RuAl(110) with 6.0 Cl per nm² on its terrace, etch step *AlCl2 + *Cl → AlCl3(g) (the Al is an adatom, and takes Cl from the terrace), 1.00 nm² cell by rev-vdW-DF2//r2SCAN+rVV10 (remark: not checked against measurements; its electronic state is in doubt; r2SCAN+rVV10's magnetism here may be an artefact) -> activation energy E_a 0.14 eV, max_(i<j) (E_j − E_i) along the reaction path, including desorption 2.11 eV
rock salt AlN with Mg on 16.7% of the cation sites and V on 8.33% of the cation sites, stress-free, one quasi-random Al36Mg8V4N48 cell by r2SCAN+rVV10 (remark: this method missed its lab check) -> total energy difference with respect to the wurtzite phase 197.5 meV per formula unit
Zr2Si (I4/mcm, #140), (001) single crystal, in-plane transport perpendicular to [100], fully diffuse surface scattering (p = 0) by r2SCAN + a Boltzmann size-effect model (remark: not checked against measurements; its bulk resistivity comes from a calculation that missed its lab check) -> thin-film resistivity at 295 K and 5 nm thickness 58.7 μΩ·cm, thin-film resistivity at 295 K and 10 nm thickness 45.9 μΩ·cm, thin-film resistivity at 295 K and 20 nm thickness 38.6 μΩ·cm
amorphous InGaZnO_x (In/Ga/Zn molar ratio 3/1/1), Zn atom (bonded to 5 O at 1.97 to 2.13 Å), quenched structure 2, no defects by LAK on r2SCAN geometries (remark: such values missed their lab check; a learned potential made the glass) -> ⁶⁷Zn quadrupolar coupling constant C_Q 22.6 MHz
alpha-Al2O3 (R-3c), S on O's site, net spin 1 μB at charge +1 and 0 μB at charge 0 by HSE06 (remark: one charge is never the lowest (negative U); such barriers missed their lab check, and real ones can be far lower) -> ΔE_b for hole capture, q = 0 (classical, from potential energy curves along the configuration coordinate) 0.10 eV, Marcus activation energy for hole capture by the defect in charge state 0 0.07 eV
amorphous InGaZnO_x (In/Ga/Zn molar ratio 4/1/1), O atom (bonded to 3 In and 1 Ga; 2.97 Å from the defect) at an O vacancy holding two H (charge +2; as one H on metal and a hydroxyl; the missing O was bonded to 2 In, 1 Ga and 1 Zn; nearest metals In at 1.6 Å, Ga at 2.4 Å, In at 2.5 Å, Zn at 2.8 Å and In at 3.7 Å) by r2SCAN (remark: not checked against measurements; a learned potential made the glass; without the cell's charged background, about 0.2 eV higher per unit of positive charge; with the core hole its sign may differ) -> initial-state O 1s binding energy relative to the average for oxygen in the defect-free film -0.04 eV, initial-state chemical shift of the O 1s XPS binding energy from the same atom's defect-free value 0.07 eV
elementary step RuOF* → RuO* + F* on N-covered Ru(0001) with 5.9 preadsorbed N atoms per nm², slab cell with a surface area of 1.02 nm² by harmonic transition-state theory on RPBE//rev-vdW-DF2 (remark: the barrier may be too high, as the path starts above the reactants' lowest state) -> log₁₀ of the forward rate constant k_f (s⁻¹) at 200 °C -1.5, log₁₀ of the forward rate constant k_f (s⁻¹) at 300 °C 0.9, log₁₀ of the forward rate constant k_f (s⁻¹) at 400 °C 2.5, base-10 logarithm of the per-site reverse rate constant in s⁻¹ at 300 °C and unit coverages -1.2
a-HfO2 (6.7 OH/nm²), HfCl4 adsorbed on a full inhibitor layer of pyrrole (bound by pyrrole + OH* → C4H4N* + H2O; 3.3 per nm²), less one molecule per cell,, in-plane cell area 1.19 nm² by transition-state theory on HSE06-D3(BJ)//r2SCAN+rVV10 (remark: not checked against measurements; one patch of a glass that a learned potential made; with estimated vibrations) -> Arrhenius activation energy of molecular desorption at 250 °C 2.47 eV, log10 of the rate constant for non-dissociative desorption in s⁻¹ at 150 °C -12.0, log10 of the rate constant for non-dissociative desorption in s⁻¹ at 250 °C -6.4, log10 of the rate constant for non-dissociative desorption in s⁻¹ at 350 °C -2.6
LiIr (P-6m2, #187) by HSE06 (remark: not checked against measurements) -> S_F, summed over both spins 37.6 Å⁻², v_F (Fermi-surface average) 9.78 ×10⁵ m/s, density of states at the Fermi level 0.435 states/(eV atom)
conversion of surface-bound cyclo[C(CH)CHCHCHCH] to cyclo[C(C)CHCHCHCH] by O adatoms, with OH* as co-product, on Ir(111) by harmonic transition-state theory on rev-vdW-DF2 (remark: this method missed its lab check on barriers) -> log10 of the forward rate constant in s⁻¹ at 200 °C, per site at unit coverages 0.3, log10 of the forward rate constant in s⁻¹ at 300 °C, per site at unit coverages 2.6, log10 of the forward rate constant in s⁻¹ at 400 °C, per site at unit coverages 4.2, base-10 logarithm of the per-site reverse rate constant in s⁻¹ at 300 °C and unit coverages 4.8
V2N (P-31m, #162), vacancy-assisted Co migration, on the V sublattice, in a pair with one V vacancy by r2SCAN -> Q_Bader(Co), lowest-energy state 0.21 e, μ(Co) in the lowest-energy state 1.16 μ_B, defect relaxation volume in the ground state -4.4 Å^3, closest Co-N contact in the lowest-energy structure 1.90 Å
a-InGaZnO4 (low density, 5.53 g/cc), O atom (bonded to 1 Ga and 2 Zn; 3.68 Å from the defect) at interstitial H (charge -1; as a hydroxyl; nearest metals Ga at 2.3 Å, Zn at 2.4 Å, Zn at 2.7 Å, Ga at 2.8 Å and In at 2.9 Å) by r2SCAN (remark: not checked against measurements; a learned potential made the glass; metals trap two of the electrons, and in HSE06 such forms are almost never as stable as charge +1; without the cell's charged background, about 0.2 eV higher per unit of positive charge; with the core hole its sign may differ) -> initial-state O 1s binding energy relative to the average for oxygen in the defect-free film 0.07 eV, initial-state chemical shift of the O 1s XPS binding energy from the same atom's defect-free value 0.50 eV
normal Ga-O bond near the interface of a-Al2O3 on a-InGaZn4O7, 0.3 Å into the amorphous InGaZn4O7 from interface 1, total charge 0, reaction: Ga-O + H2 → Ga-H + H-O by HISS (remark: one path at one site in one model; an end point may not be fully relaxed; the products have a lower arrangement; not checked against measurements) -> E_TS − E_FS 0.40 eV, ΔE = E_final − E_initial 0.74 eV
Ru(0001)/amorphous SiO2/Ru(0001) with an excess of 1.1 O atoms nm⁻², O atom (bonded to 1 Si at 1.58 Å and 1 Ru at 2.00 Å with an angle of 119°; 2.0 Å into the amorphous SiO2 from the electrode's outer plane) in a stack by r2SCAN ΔSCF (remark: atoms' shifts narrowly missed their lab check; one small model of the interface; the oxide's binding energies are probably too high) -> O 1s XPS peak position in binding energy (E_F = 0, calibrated to one measured peak) 530.11 eV
protolytic elimination of HCl from MoO2Cl2 + HI to form MoO2ClI in the gas phase by transition-state theory with Eckart tunneling on r2SCAN-D4//ωB97X-D3(BJ) (remark: the same calculation in ωB97M-V missed its lab check on rates) -> log10 k at 100 °C (high-pressure limit, k in cm³ molecule⁻¹ s⁻¹) -20.3, log10 k at 200 °C (high-pressure limit, k in cm³ molecule⁻¹ s⁻¹) -18.8, log10 k at 300 °C (high-pressure limit, k in cm³ molecule⁻¹ s⁻¹) -17.8, log10 k at 400 °C (high-pressure limit, k in cm³ molecule⁻¹ s⁻¹) -17.1
Si, Al in an interstitial position by HSE06 (remark: a charge may not be stable; a lower state may be missing; this method missed its lab check on levels) -> zero-phonon transition energy for electron capture by the q = +2 defect 0.94 eV, Franck–Condon shift for electron capture at charge +2 0.03 eV, PL band maximum ħω_max for radiative capture of a CBM electron in charge state +2 0.91 eV, PL band width W(300 K) for electron capture by the +2 state 0.09 eV
amorphous WO3 with an OH density of 4.1 nm⁻², as a model of native W oxide, reaction aniline → C6H7N(H)* (in which the surface's O-H bond parts, with what it took from the surface in brackets), at a gas pressure of 10 Pa, in a 1.46 nm² simulation cell by transition-state theory on rev-vdW-DF2//r2SCAN+rVV10 (remark: this method missed its lab check on sticking probabilities; no saddle was found; one patch of a glass that a learned potential made; the product can fall back, so it assumes a further step that takes 1 s) -> log10(net TOF / s⁻¹) at 150 °C, without competing reactions -0.1, log10(net TOF / s⁻¹) at 250 °C, without competing reactions -2.7, log10(net TOF / s⁻¹) at 350 °C, without competing reactions -4.5, log10(net TOF / s⁻¹) at 450 °C, without competing reactions -5.8
amorphous Si3N4 with NH2 and NH surface densities of 4.3 and 4.3 nm⁻², respectively, reacted SiHMe3 (split into C3H9Si (on N) and H (on Si)), adsorbate coverage of 0.86 per nm² by r2SCAN on r2SCAN+rVV10 geometries (remark: one small patch, and a learned potential made the glass; the surface is metastable, as it has a lower form; other products may be lower) -> change in vacuum level on adsorption (after minus before) 0.16 eV
amorphous SiO2 with 4.1 OH per nm², bis(cyclopentadienyl)ruthenium adsorbed on a full inhibitor layer of butylphosphonic acid (bound by BuPO3H2 + OH* → PC4H10O3* + H2O; 3.4 per nm²), 1.45 nm² cell by r2SCAN+rVV10 (remark: one patch of a glass that a learned potential made; the slab has a lower form) -> shortest distance from the molecule's H to an inhibitor's O 2.37 Å, height of the precursor Ru atom above the topmost heavy atom of the undisturbed layer -0.5 Å, Bader charge of the adsorbate 0.02 e
polar orthorhombic (Pca21) Hf0.5Zr0.5O2 with La on 6.25% of the cation sites and compensating vacancies on 1.56% of the O sites, (001) film at 0% biaxial strain, one quasi-random Hf15Zr15La2O63 cell, single domain, axis 1 the long one and 3 along the polarization as counted from fluorite by r2SCAN+rVV10 (remark: not checked against measurements) -> stiffness coefficient C44 87 GPa, stiffness coefficient C55 81 GPa, stiffness coefficient C66 114 GPa
α-AlF3(01-12) at its fivefold site, reaction Al* + 3 F* + Zn(C2H5)2(g) → Al vacancy + AlF2(C2H5)(g) + ZnF(C2H5)(g) at a top Al atom (originally bonded to 5 F), 1.92 nm² cell by RPBE//r2SCAN+rVV10 (remark: r2SCAN+rVV10 missed its lab check on which materials etch) -> net reaction energy per atom removed 3.70 eV
rupture of the Si–N linkage of the Si(OH)2-NH moiety in a ring-shaped silicon nitride model cluster, Si(OH)2NH(SiH2NH), by the OH⁻ ion in water, extra explicit waters: 3, etchant: 1 M, mechanism: associative by ωB97M-V/SMD//B3LYP-D4 (remark: this method missed its lab check; ωB97M-V's Si-N barriers are far below those from measured etch rates) -> Gibbs energy of activation at 25 °C taken as the largest increase from the reactants or any preceding minimum 41.9 kJ/mol, log10 of the Eyring rate constant per bond (s⁻¹) at 25 °C and 1 M etchant 5.5, Eyring log(k_2/M⁻¹ s⁻¹) per bond at 25 °C and infinite dilution 5.6
amorphous indium-gallium oxide (1:1 In:Ga), Ga atom (neighbours O at 1.80, 1.86 and 1.89 Å; H at 1.63 Å; nearest metal Ga at 2.83 Å; 1.63 Å from the defect) at an O vacancy holding two H (charge 0; as two H on metals; the missing O was bonded to 1 In and 2 Ga; nearest metals Ga at 1.9 Å, Ga at 2.0 Å, In at 2.2 Å, In at 3.2 Å and Ga at 3.2 Å) by r2SCAN (remark: such values missed their lab check; a learned potential made the glass) -> C_Q(⁷¹Ga) -19.4 MHz, quadrupole asymmetry parameter η 0.74
cubic diamond (C), Be at a substitutional site by r2SCAN with HSE06 band edges (remark: an unsure finite-size correction; the host's gap may be too narrow) -> (-/2-) thermodynamic transition level above the valence band edge 2.38 eV, (-/2-) thermodynamic transition level below the conduction band edge 2.92 eV